We ran DFT-r2SCAN on RbZnBe3F9 (P-6c2) and found that its largest longitudinal e is 0.08 C/m², its largest longitudinal d is 1.5 pC/N, its largest shear d is 3.0 pC/N, its size of hydrostatic d is 0.0 pC/N, its largest longitudinal g is 39.9 mV m/N and its largest thickness coupling k2 is 0.2 %. When CrZrTaO6 (P42nm) is calculated with r²SCAN+U and HSE06, the largest longitudinal e is 0.46 C/m², the largest longitudinal d is 1.5 pC/N, the largest shear d is 3.1 pC/N, the size of hydrostatic d is 1.7 pC/N, the largest longitudinal g is 6.4 mV m/N and the largest thickness coupling k2 is 0.3 %. When wurtz-kesterite Li2ZnSnSe4 is calculated with DFT-r2SCAN, the largest longitudinal e is 0.16 C/m², the largest longitudinal d is 3.7 pC/N, the largest shear d is 7.8 pC/N, the size of hydrostatic d is 0.9 pC/N, the largest longitudinal g is 50.3 mV m/N and the largest thickness coupling k2 is 0.5 %. We ran r²SCAN+rVV10 and r²SCAN on TeSe2 (P1) and found that its largest longitudinal e is 1.00 C/m², its largest longitudinal d is 83.8 pC/N, its largest shear d is 173 pC/N, its size of hydrostatic d is 12.9 pC/N, its largest longitudinal g is 313 mV m/N and its largest thickness coupling k2 is 16.9 %.